Calculated properties

Within PBE+D3(BJ), W₃NbS₈ (tungsten niobium sulfide) (#187) (+3% biaxial strain parallel to (0001)) is found to have an energy difference ΔE with respect to the unstrained lattice of 26.16 meV atom⁻¹ and an average in-plane stress (σxx + σyy)/2 (tensile > 0) of 7.724 GPa. Within PBEsol, Al3GaSb4 (P-43m) is found to have a calculated smallest direct gap of 0.664 eV. Within PET-MAD-S 1.6 (machine-learned potential), Hf₂MoN₃ (hafnium molybdenum nitride) (#164) is found to have a bulk modulus B of 243 GPa. Ba₂SrSn₃O₉ (barium strontium tin oxide) (#123) was studied in PBE (remark: doubtful), where its calculated bandgap energy equals 0.52 eV. A free-standing 2D crystal of CdHgBr₄ (cadmium mercury bromide) was studied in PBE, where its lattice parameter a equals 4.096 Å, its b-axis length equals 7.112 Å, its mean NN distance equals 2.834 Å, its height difference Δz between the highest and lowest atoms equals 3.172 Å, its shortest Br–X distance (X in the first shell) equals 2.828 Å and its first-shell Br bond distance (max.) equals 2.880 Å. β-indium(III) selenide (#166) was studied in PBE+D3(BJ) (remark: doubtful), where its average DOS within approximately ±0.2 eV of the Fermi level equals 0.099 states/eV per atom. HfPtS4 (P2/m) (-1.2% biaxial strain in the (100) plane) was studied in PBE+D3(BJ), where its lowest q = 0 optical phonon frequency ν_opt (minus sign if imaginary) equals -86.31 1/cm. Within MACE-MPA-0 (machine-learned potential), Ba₃Zr₃In₂C₂ (barium zirconium indium carbide) (#115) is found to have a lowest q = 0 optical phonon frequency ν_opt (minus sign if imaginary) of -204.5 1/cm. Within r2SCAN, Ba3HfTi2O9 (Amm2) (+2.4% uniaxial strain along [001]) is found to have a volume per atom of 13.8 Å^3/atom. SnMg₂SiO₆ (#9) was studied in MACE-MPA-0 (machine-learned potential), where its lowest q = 0 optical phonon frequency ν_opt (minus sign if imaginary) equals 97.96 1/cm. Within PW91, Pb₂HfZrO₆ (lead hafnium zirconium oxide) (#123) is found to have a calculated bandgap energy of 2.34 eV. Within PET-OMAD-S (machine-learned potential), Hg₃SeTe₂ (#156) (fixed Cd₃SeTe₂ cell) is found to have a bulk modulus B of 46 GPa.